free-standing rutile (P42/mnm) SnO$_{2}$(101) slab with 6 cation layers, replacement of 3 O by 2 N at an areal density of 1 per 27 Å² on each face / r2SCAN+rVV10 (remark: not checked against measurements) / spacing between cation layers 1 and 2 (counted from the surface, mean of both faces): 2.207 Å / spacing between cation layers 2 and 3 (counted from the surface, mean of both faces): 2.669 Å / spacing between cation layers 3 and 4 (counted from the surface, mean of both faces): 2.649 Å
diamond-cubic Ge (Fd$\bar{3}$m), As hopping between interstitial positions, path: the lowest for long-range travel, charge 0 / DD-r2SCAN / migration barrier: 0.08 eV
gas-phase reaction Si(CH3)3(N(CH3)2) + B(OH)(OSiH3)2 → Si(CH3)3(OB(OSiH3)2) + HN(CH3)2, second reactant: a molecular model of boron's hydroxyl; surface modeled: silica / transition-state theory with Eckart tunneling on ωB97M-V//ωB97X-D3(BJ) (remark: not checked against measurements; part of the path wasn't followed, so the barrier may be higher) / log10 of the reaction probability per collision (100 °C, high-pressure limit): -12.4 / log10 of the reaction probability per collision (200 °C, high-pressure limit): -11.3 / log10 of the reaction probability per collision (300 °C, high-pressure limit): -10.6 / log10 of the reaction probability per collision (400 °C, high-pressure limit): -10.0
zincblende GaAs, vacancy–H complex ($\mathrm{Vac_{Ga}}$–$\mathrm{H_{i}}$), charge 0, spin 1, about Cs symmetry, nucleus: As with 4 Ga at 2.45 to 2.47 Å, 4.04 Å from the atom with the most spin, mean of 2 alike / PBEsol on HSE06 geometries (remark: the ground state is unsure; not a gapped ground state in this method; the isotropic part lacks core polarization; in a test radical the isotropic part was over 25% off the all-electron value) / isotropic ⁷⁵As hyperfine coupling a: 5.48 MHz / axial ⁷⁵As hyperfine coupling b (A∥ = a + 2b): 7.23 MHz
C (Fd$\bar{3}$m), substitutional Pt dopant ($\mathrm{Pt_{C}}$), defect charge of +2 / PBEsol (remark: from a small supercell, whose images affect the defect strongly) / on-site force constant of Pt (in any direction): 46.6 eV/Å²
hydroxylated (101) face of α-cristobalite (SiO$_{2}$) bearing 4.9 Q³ silanols per nm², etch step (*O)2GeF2 + HCl(g) → (*O)GeClF2 + *OH (HCl breaking the Ge-O back bond; once the site has reacted with 1 HF; Ge in place of the reacting Si atom), simulation cell of 1.63 nm² / transition-state theory on RPBE//r2SCAN+rVV10 (remark: r2SCAN+rVV10 missed its lab check on barriers) / log10 of the rate of crossing the barrier in s⁻¹ (from the gas at 1 Torr, per free site, 25 °C): -18.3 / log10 of the rate of crossing the barrier in s⁻¹ (from the gas at 1 Torr, per free site, 250 °C): -9.5 / log10 of the rate of crossing the barrier in s⁻¹ (from the gas at 1 Torr, per free site, 600 °C): -4.7
gaseous SiH3(dmp), name: (3-dimethylaminopropyl)silane / ωB97X-D3(BJ) / zero-point energy: 5.313 eV
Mo(CO)5 + CO dissociation channel of the isolated Mo(CO)6 molecule / r2SCAN-D4//ωB97X-D3(BJ) (remark: not checked against measurements) / bond dissociation energy at 0 K: 1.75 eV
RhSi (P2$_{1}$3), Si_Rh-V_Rh pair / RPBE (remark: not checked against measurements) / binding energy (positive if they attract) (Rh vacancy and Si on Rh's site): -0.05 eV
gas-phase dissociative electron attachment e⁻ + Rh(CNMe) → Rh⁻ + CNMe, CNMe: methyl isocyanide / B2GP-PLYP-D3(BJ)//ωB97X-D3(BJ) (remark: not checked against measurements; an atom's spin-orbit lowering may be too small) / thermochemical threshold energy at 0 K: 1.34 eV
gas-phase electron-impact dissociative ionization e + POI$_{2}$ → PI$_{2}$⁺ + O + 2e / B2GP-PLYP-D3(BJ)//ωB97X-D3(BJ) (remark: not checked against measurements) / thermochemical threshold energy at 0 K: 12.87 eV
surface step CH$_{3}$OH* + Br* → CH$_{3}$O* + HBr* on the (110) face of molybdenum / optB88-vdW//rev-vdW-DF2 (remark: not checked against measurements) / reaction energy (each species adsorbed separately): 0.98 eV
transformation of H$_{2}$O plus SnH$_{3}$(SiH$_{3}$) into SiH$_{3}$(OH) plus SnH$_{4}$ under aqueous conditions, un-ionized molecules at 1 M in pure water, without explicit solvation / DLPNO-CCSD(T)/CBS//B3LYP-D4 plus ωB97M-V/SMD solvation (remark: checked against only a few measurements) / Gibbs energy of reaction at 25 °C: -53.8 kJ/mol
gas-phase oxidative addition Ir(hfac)(CO) + NH3 → IrH(hfac)(NH2)(CO), hfac: hexafluoroacetylacetonate / ωB97M-V//ωB97X-D3(BJ) / Eckart tunneling factor at the highest transition state (100 °C): 1 / Eckart tunneling factor at the highest transition state (200 °C): 1 / Eckart tunneling factor at the highest transition state (300 °C): 1 / Eckart tunneling factor at the highest transition state (400 °C): 1
reaction Ru(cymene)(chd)* + O* → Ru(cyclo[CH2CHCHCHCHCH])(cymene)* + OH* on Ru(0001), chd: 1,3-cyclohexadiene, cymene: p-cymene / RPBE//rev-vdW-DF2 (remark: this method puts whole depositions too far uphill) / reaction energy (each species adsorbed separately): -0.54 eV
CaF2 (Fm-3m), Li migration by the interstitial mechanism, path: the lowest for long-range travel, charge +1 / PBEsol (remark: not checked against measurements) / lowest principal value of the saddle's elastic dipole less the ground state's orientation average (positive if it expands the crystal): 1.9 eV / middle principal value of the saddle's elastic dipole less the ground state's orientation average (positive if it expands the crystal): 4.1 eV / highest principal value of the saddle's elastic dipole less the ground state's orientation average (positive if it expands the crystal): 10.3 eV
reaction of HCl with Al(OH)$_{2}$(H$_{2}$O)–NHAl(OH)$_{2}$(H$_{2}$O) (model compound for AlN) that cleaves the Al–N linkage in aqueous solution, via initial addition of the incoming ligand to the metal, 1 M etchant as a preformed complex, 3 added explicit waters / PBE0-D3(BJ)/SMD//B3LYP-D4 (remark: this method missed its lab check; includes the metal's uptake of water; the metal may hold too few waters; forms with a further bridge, which can be much lower, were left out) / Gibbs energy of the reactant complex relative to the separated reactants (25 °C): -32.8 kJ/mol / Gibbs energy of the first transition state relative to the separated reactants (Al-Cl forms, 25 °C): -11.5 kJ/mol / Gibbs energy of the intermediate relative to the separated reactants (with the bond whole and a new group other than water on the metal, 25 °C): -17.2 kJ/mol / Gibbs energy of the second transition state relative to the separated reactants (Al-N breaks, 25 °C): 18.5 kJ/mol / Gibbs energy of the product complex relative to the separated reactants (25 °C): -64.4 kJ/mol
an O vacancy with added H near the interface of amorphous HfO2 on amorphous In3GaZn2O8, 0.8 Å into the amorphous HfO2 from interface 1 / HSE06 (remark: one site in one model; one charge is only metastable; the passivant doesn't stay bonded at the defect; the defect moves or rebonds away from this site; this method missed its lab check) / transition level above valence band of amorphous In3GaZn2O8 (+3/+1): 2.75 eV
InGaZnO$_{4}$ in a low-density amorphous state at 4.75 g/cm³, O atom (bonded to 1 In, 1 Ga and 1 Zn; 2.64 Å from the defect) at an O vacancy (charge 0; the missing O was bonded to 2 In, 1 Ga and 1 Zn; nearest metals Ga at 2.0 Å, Zn at 2.5 Å, In at 2.6 Å, In at 2.9 Å and Zn at 3.3 Å) / HSE06 on r2SCAN geometries (remark: such values missed their lab check; a learned potential made the glass) / quadrupole coupling C_Q of ¹⁷O: 5.43 MHz
freestanding (111)-oriented monoclinic ZrO$_{2}$ (P21/c) thin film with a thickness of 3 cation layers, with 4 adsorbed H$_{2}$O per face in a 49 Å² surface unit cell / one-shot HSE06 on r2SCAN+rVV10 orbitals and geometries (remark: not checked against measurements; sensitive to the arrangement of H) / change in ionisation energy from the bare film (from the bulk band edge, mean of both faces): -0.85 eV
surface-bound C$_{2}$H$_{6}$ on silicon-terminated C54-TiSi$_{2}$(111) / rev-vdW-DF2 (remark: this method missed its lab check on binding energies) / harmonic free energy of adsorption at 10 Pa (200 °C): 0.73 eV / harmonic free energy of adsorption at 10 Pa (300 °C): 0.91 eV / harmonic free energy of adsorption at 10 Pa (400 °C): 1.09 eV
glassy TiO$_{2}$, reaction Ti-O + NH3 → Ti-NH2 + H-O of one molecule with one Ti-O bond, for cleavage of one 1.92 Å bond selected for a low transition-state energy, where the attacked Ti has 5 O neighbors and the departing O has 3 Ti neighbors, with angles of 105° and 114° to the bond at that O / r2SCAN on r2SCAN+rVV10 geometries (remark: barely checked against measurements; a learned potential made the glass; other bonds change too; probably about 0.2 eV too low, to judge by coupled cluster on molecules; the search is unsure in glasses with a metal; includes the molecule's move from another atom, where it may react more easily; the attacked bond doesn't fully break) / activation barrier (from the molecule's lowest state beside the bond): 1.17 eV
isolated Ru(ads) on biaxially strained Ta(110) (ε = −3%, compressive) / transition-state theory on RPBE with r2SCAN+rVV10's prefactor (remark: not checked against measurements) / rate per path of hopping in the easiest direction (25 °C): 70 s⁻¹ / rate per path of hopping in the easiest direction (100 °C): 8600 s⁻¹ / rate per path of hopping in the easiest direction (250 °C): 2.1e+06 s⁻¹ / rate per path of hopping in the easiest direction (400 °C): 4.3e+07 s⁻¹
Sn substituting for S in free-standing monolayer 1T-HfS$_{2}$ / HSE06 (remark: a carrier spreads over the cell; such sites, shapes and spins missed their lab check) / net spin moment (charge +1): 1 μB / distance from the Sn atom to its nearest neighbour, S (charge +1): 2.70 Å / Bader charge of the Sn atom (charge +1): 0.43 e
gas-phase reaction Si(CH3)3(NHSi(CH3)3) + C6H5OH → Si(CH3)3(OC6H5) + Si(CH3)3(NH2), second reactant: a molecular model of a phenolic hydroxyl; surface modeled: an oxidised carbon mask, or a resist / ωB97M-V//ωB97X-D3(BJ) (remark: not checked against measurements; part of the path wasn't followed, so the barrier may be higher) / activation enthalpy at 298 K (from separated reactants, singlet path): 77.0 kJ/mol
fluorosilicate glass (SiOF) with 7% F (modelled as Si36F8O68), reaction Si-O + H2O → Si-OH + H-O of one molecule with one Si-O bond, at one 1.62 Å bond picked for a low transition state, with the attacked Si bonded to 1 F and 3 O, and the leaving O to 2 Si at an angle of 135° to the bond / r2SCAN+rVV10 (remark: the glass is a bond-switching model) / zero-point correction to the energy of the molecule beside the bond before it reacts (relative to the free gas and the empty glass): 0.07 eV / zero-point correction to the transition-state energy (relative to the free gas and the empty glass): 0.00 eV / zero-point correction to the reaction energy (from the free gas and the empty glass): 0.09 eV
an antiparallel bilayer of PtS2 in AbC AcB stacking, sites lettered from the bottom, anions in capitals / rev-vdW-DF2 (remark: not checked against measurements) / electrostatic potential step (vacuum above minus below): 105.3 mV / interlayer shear mode of rigid layers: 20.3 cm-1 / interlayer breathing mode of rigid layers: 30.5 cm-1 / mean electrostatic potential at the upper layer's atoms minus the lower's: 97.5 mV
reaction AlH(dmap)* → AlH* + dmap* on Cu(111), dmap: 1-dimethylamino-2-propoxide / r2SCAN+rVV10//rev-vdW-DF2 (remark: the same calculation in rev-vdW-DF2 missed its lab check; the saddle has no imaginary mode on a rigid slab; DFT didn't follow the whole path) / activation barrier from the adsorbed reactant: 1.68 eV
the third intermediate in the aqueous cleavage of the Si-Si bond of SiH2(OH)-SiF3 (a cluster model of silicon) by HF2⁻, 3 further explicit waters, etchant at 1 mol/L, associative path; at this point: with the bond broken and a new group on the center / B3LYP-D4/C-PCM / Si-Si distance (bond to the leaving group): 4.865 Å
Si(100)-(2×1) with one OH and one H coadsorbed on each dimer in a non-alternating arrangement along the row, C atom (in a molecule with no bond to the surface; bonded to H and 2 C; one of 5 alike) of intact adsorbed aniline, adsorption density 0.85 nm⁻² / PBEsol ΔSCF on r2SCAN+rVV10 geometries / core-level C 1s binding energy (from the vacuum level of the adsorbate-free surface, calibrated to one measured line): 289.25 eV
bare TiN(100), bis(cyclopentadienyl)ruthenium adsorbed on a full inhibitor layer of aniline (bound by aniline → C6H6N* + ½ H2; 4.5 per nm²), less one molecule per cell,, 1.78 nm² cell / optB88-vdW//r2SCAN+rVV10 (remark: not checked against measurements) / molecular adsorption energy (negative if bound): -1.50 eV
Co(CO)3 adsorbed on Si-terminated CoSi2(111) precovered with 16.1 Si per nm², 1.12 nm² cell / rev-vdW-DF2 / shortest bond from adsorbate Co to surface Si: 2.38 Å / shortest bond from adsorbate C to surface Si: 2.04 Å / longest Co-C bond length within the adsorbate: 1.84 Å / longest C-O bond length within the adsorbate: 1.18 Å